| compound | symmetry | system | functional | remark | result |
|---|---|---|---|---|---|
| a C vacancy near the interface of SiO2 on the polar faces of 4H-SiC | - | 3.8 Å into the 4H-SiC from interface 1, the Si face, (0001), of 4H-SiC against SiO2, at a site bonded to 4 Si, Fermi level at the VBM of 4H-SiC, against graphite | r2SCAN | one site in one model; not checked against measurements | formation energy, charge state +2 2.52 eV; formation energy, charge state +1 3.49 eV; formation energy, charge state 0 4.81 eV; formation energy, charge state -1 6.90 eV; formation energy, charge state -2 9.11 eV |
| freestanding Hf0.5Zr0.5O2 membrane with (110) faces and 6 cation layers, derived from the tetragonal P42/nmc polymorph | - | 2 peroxo-type O adatom(s) per 26 Å² surface cell on each side, layer-by-layer Hf/Zr ordering, indices of the 3.6 × 3.6 × 5.2 Å bulk cell | r²SCAN+rVV10 | not checked against measurements; it may have no barrier to the lower form; only metastable | cation layer 1–2 spacing (surface layer = 1, avg. of both sides) 2.425 angstrom; cation layer 2–3 spacing (surface layer = 1, avg. of both sides) 2.589 angstrom; cation layer 3–4 spacing (surface layer = 1, avg. of both sides) 2.523 angstrom |
| interstitial F in amorphous Ga-Zn oxide (Ga:Zn = 1:1) | - | at a site where it rests at charge -1 as a fluoride ion, with F bonded to Zn at 1.95 Å, Zn at 1.97 Å, Zn at 2.43 Å, Fermi level at the conduction band minimum, against ½F2 | DD-PBE0 | a learned potential made the glass; not checked against measurements; one site in one model | formation energy of the defect in the -1 charge state -4.44 eV |
| gaseous SiMe3Br | - | name: bromotrimethylsilane | r²SCAN-D4//ωB97X-D3(BJ) | not checked against measurements | vertical ionization energy 9.66 eV; first adiabatic ionization energy 9.40 eV |
| adsorbed SiH3 on the Si/Ti-terminated (0001) surface of Ti5Si3 | - | in-plane cell area 1.44 nm² | rev-vdW-DF2 | not checked against measurements; the surface itself rearranges | integral formation energy per adsorbate at 6.9 nm⁻², SiH4(g)/H2(g) references -0.82 eV; integral formation energy per adsorbate at 8.3 nm⁻², SiH4(g)/H2(g) references -0.53 eV |
| restructured bare (001) surface of monoclinic HfO2 following exchange of 2.8 oxygen atoms per nm² for 2 F apiece | - | removal of one surface atom as HfF4(g), surface area of 1.05 nm² per cell | HSE06//r²SCAN+rVV10 | not checked against measurements; an upper bound | removal energy of the most easily removed site found, with surface species providing any ligands 5.67 eV |
| CHCHC* → C2H2* + C* on the Al-terminated θ-CuAl2 (001) surface | - | - | optB88-vdW//rev-vdW-DF2 | not checked against measurements | ΔE of reaction with adsorbates at infinite separation 0.52 eV |
| protonation of adsorbed acac by NH3* to form Hacac* and NH2* on Cu(111) | - | Hacac: acetylacetone (enol), acac: acetylacetonate | harmonic transition-state theory on optB88-vdW//rev-vdW-DF2 | the same calculation in rev-vdW-DF2 missed its lab check on barriers | log10 of the reverse rate constant in s⁻¹ at 300 °C, per site at unit coverages 10.1 |
| RuAl | #221 | step edge parallel to [1-10] between (110) terraces, 1 ML step without reconstruction, from vicinal (4 4 -1) (w_terrace = 11.9 Å), 2nd most stable step-edge termination at mid-range μ in PBEsol, CN_min = 7 (Ru), ΔN_Al = −0.5 per period referenced to bulk and terraces, at the 9-coordinate Al site, neighbour cutoff 3.09 Å | PBEsol | - | displacement Δz from the ideal bulk site along the outward normal of the vicinal surface 0.02 angstrom; average bond length change relative to bulk -0.4 % |
| CH3N(CH2)NH2* dissociation to CH3N(CH)NH2* + H* at the (110) surface of tungsten | - | - | optB88-vdW//rev-vdW-DF2 | the same calculation in rev-vdW-DF2 missed its lab check | transition-state energy relative to the adsorbed reactant 0.52 eV |
| HF-mediated B–F bond scission of [B(OH)2F-F]⁻ by water in aqueous medium | - | 1 M etchant, +3 explicit H2O, dissociative route | PBE0-D3(BJ)/SMD//B3LYP-D4 | this method missed its lab check; the change with temperature is unreliable | lg(k/s⁻¹) per bond from Eyring theory at 80 °C and c(etchant) = 1 mol/L 2.5 |
| gas-phase dissociation AlMePh → AlPh + CH3 | - | - | B2GP-PLYP-D3(BJ)//ωB97X-D3(BJ) | not checked against measurements | energy required to break the bond at T = 0 K 1.84 eV |
| amorphous InGaZnO4 | - | O atom (bonded to 2 Ga and 1 Zn; 2.88 Å from the defect) at an O vacancy (charge +2; the missing O was bonded to 3 In and 1 Ga; nearest metals In at 2.2 Å, Ga at 2.4 Å, In at 2.4 Å, In at 2.6 Å and Ga at 3.4 Å) | r2SCAN | not checked against measurements; a learned potential made the glass; without the cell's charged background, about 0.2 eV higher per unit of positive charge; with the core hole its sign may differ | initial-state ΔBE(O 1s) vs. the O mean in the defect-free film 0.43 eV; O 1s binding energy shift without final-state effects, relative to the same atom in the absence of the defect -0.08 eV |
| ion-pair production in the gas phase (e + B(CF3)2 → CF3⁺ + B(CF3)⁻ + e) | - | - | PBE0-D3(BJ)//ωB97X-D3(BJ) | not checked against measurements | thermochemical threshold at 0 K 11.33 eV |
| clean (110) facet of Mo | - | inhibitor layer of trichloro(propyl)silane (bound by Si(nPr)Cl3 → SiC3H7* + 3 Cl*), A = 1.54 nm² per cell | RPBE//r²SCAN+rVV10 | r2SCAN+rVV10 missed its lab check on layers' densities and losses; the first product reacted further | coverage at saturation, defined by site exhaustion or by further molecules gaining over 2.1 eV less than the first 2.0 molecules per nm² |
| an adlayer of SiF on Si/Ti-terminated C54-TiSi2(131) (axes a < b < c) | - | 1.11 nm² cell | rev-vdW-DF2 | - | work function Φ at 14.5 nm⁻² 6.80 eV; Bader net charge per adsorbed species (mean) at 14.5/nm² -0.12 e; work function Φ at 16.3 nm⁻² 7.06 eV; Bader net charge per adsorbed species (mean) at 16.3/nm² -0.12 e |